Simulation summary

KPdPb (P2₁/m) was studied in r²SCAN, where its formation enthalpy equals -0.34 eV atom⁻¹.
VO(OH)2 (Amm2) was studied in r2SCAN+D4, where its formation enthalpy equals -1.86 eV atom⁻¹.
Within r²SCAN, La₃AgSnS₇ (P6₃) is found to have a formation enthalpy of -1.76 eV atom⁻¹.
Within r²SCAN, Sc₂TcH₂ (I4/mmm) is found to have a formation enthalpy of -0.38 eV atom⁻¹.